crystal  symmetry  method  result
monoclinic Sr₆Te₅  C2/m  r2SCAN+rVV10  shear modulus 19.8 GPa; Young's modulus 49.0 GPa; Poisson's ratio (μ) 0.24; ρ_calc 4.45 g cm⁻³; K 30.9 GPa; Ranganathan–Ostoja-Starzewski anisotropy index 0.61
orthorhombic LaIrZn₃  Cmcm  DFT (r2SCAN)  reflectivity at 450 nm 52 %; reflectivity at 550 nm 56 %; reflectivity at 633 nm 63 %; reflectivity at 650 nm 63 %
rhombohedral Ag₈BiSe₆  R-3  DFT (r2SCAN)  electronic DOS at the Fermi energy 0.67 per eV per atom
tetragonal BaRh₂AsP  I4mm  DFT (r2SCAN)  NN Rh–P separation 2.33 Å; NN Rh–As separation 2.47 Å; NN Ba–P separation 3.40 Å
tetragonal Ni₇SnP₂  I4/mmm  DFT (r2SCAN)  small-sphere absorption in water over the 400–700 nm range 21 μm²/μm³; small-sphere absorption in water over the 700–1350 nm range 5.2 μm²/μm³
La10Si8N3  P-62m  DFT (r2SCAN)  calculated bandgap 0.0 eV
orthorhombic KMnAlF₆  Pnma  r2SCAN+U  hull distance 0.0 meV per atom; ρ_calc 3.24 g cm⁻³
ZrBi2  I4/mcm  r2SCAN+rVV10  Fermi-level DOS including spin-orbit effects 0.34 per eV per atom
C9H11ClCuN6  Pmn21  r2SCAN+rVV10  hull distance 191 meV per atom; atomisation energy per atom 4.71 eV atom⁻¹; ρ_calc 1.74 g cm⁻³
tetragonal Sr₂CuRuO₆  I4/m  DFT (r2SCAN)  average spin moment m_s per Cu site including the moments it induces 1.05 Bohr magnetons; average spin moment m_s per Ru site including the moments it induces 2.03 Bohr magnetons
Au2Ga2Se3S  C2  DFT (r2SCAN)  mean Au Bader volume 25.8 Å^3; mean Ga Bader volume 14.0 Å^3; mean Se Bader volume 29.5 Å^3; mean S Bader volume 23.8 Å^3
tetragonal ordered CuGa₀.₅Al₀.₅Se₂  I-4  DFT (r2SCAN)  Al NQCC (absolute value) 0.312 MHz; Al NQR frequency ν_NQR (highest line) 0.094 MHz; EFG V_zz (Se) 14.1 ×10²¹ V/m²; EFG asymmetry parameter η at the Se site 0.95
C20H13ClO2S  P-1  hybrid DFT (HSE06)  calculated bandgap 3.4 eV
hexagonal BaCuAs  P6₃/mmc  r2SCAN+rVV10  α_s (opaque sample) 62 %; visible light transmission (VLT) through a 10 nm film 31 %; width of the hyperbolic frequency range 0.00 eV; mean imaginary part of the interband dielectric function from 800 to 2500 nm 1.7
cubic BaFe₄As₁₂  Im-3  DFT (r2SCAN)  average volume per atom 17 Å3/atom
triclinic K₂MnSi₃O₈  P1  r2SCAN+U  electron effective mass m* 0.50 m₀
LaNi2GaAs  P4/nmm  DFT (r2SCAN)  NN Ni–As separation 2.36 Å; NN Ni–Ga separation 2.44 Å; NN La–As separation 3.15 Å
Ba3YNb2O9  P-3m1  DFT (r2SCAN)  net spin moment 0.0 μB per atom
tetragonal MgAg₄Ga₂  I4/mmm  DFT (r2SCAN)  lightness (L*) 92; CIELAB red-green coordinate a* -1; b* (CIELAB color) 0.00; CIELAB chroma C* 2
tetragonal SrEuZnN₂  I4mm  DFT (r2SCAN)  NN Zn–N separation 1.83 Å; NN Eu–N separation 2.38 Å; NN Sr–N separation 2.54 Å
monoclinic SrSc₂Si₃O₁₀  P2₁/m  r2SCAN shifted to the HSE06 gap  static refractive index n(0) 1.73; electronic contribution to the dielectric constant 2.98; refractive index at 589 nm 1.75; optical anisotropy Δn in the long-wavelength limit 0.038; birefringence Δn at 589 nm 0.041; ν_d 59
trigonal ZrW₃Fe₈  P3m1  DFT (r2SCAN)  shear modulus 103 GPa; Young's modulus 261 GPa; Poisson's ratio (μ) 0.27; ρ_calc 11.3 g cm⁻³; K 186 GPa; Ranganathan–Ostoja-Starzewski anisotropy index 0.06
hexagonal TmMn₆Sn₆  P6/mmm  DFT (r2SCAN)  Mn spin moment magnitude (with SOC, without 4f moments) 3.57 Bohr magnetons; total spin magnetization (SOC included, 4f moments excluded) 0.06 μB per formula unit
orthorhombic La₂Pd₈P  Amm2  DFT (r2SCAN)  average volume per atom 18 Å3/atom
orthorhombic TiIrGe  Ima2  DFT (r2SCAN)  total m_s (with SOC) 0.44 μB per formula unit
monoclinic CsAuTe₃  C2/c  r2SCAN+rVV10  energy separation between the two highest valence bands 0.28 eV
Mg7Au2In  I4/mmm  DFT (r2SCAN)  calculated E_g^SOC 0.00 eV
trigonal BaSnV₂O₈  P-3  DFT (r2SCAN)  electron effective mass m* 3.80 m₀
Mn2Fe4Ge2C  Fmmm  DFT (r2SCAN)  largest on-site spin moment (sphere-integrated) 2.78 Bohr magnetons; altermagnetic stabilisation energy, min E_other − min E_AM -128 meV per magnetic atom
anticotunnite Rb₂S  -  r2SCAN+rVV10  b-axis hole effective mass 1.5 m₀; hole effective mass along the c axis 4.2 m₀; hole eff. mass (a direction) 5.9 m₀
orthorhombic MgRh₆Al₅  Immm  DFT (r2SCAN)  EFG V_zz (Mg) -0.08 ×10²¹ V/m²; EFG asymmetry parameter η at the Mg site 0.55; Mg NQCC (absolute value) 0.373 MHz; Mg NQR frequency ν_NQR (highest line) 0.106 MHz
trigonal BaPdAsO₆  P312  DFT (r2SCAN)  average volume per atom 14 Å3/atom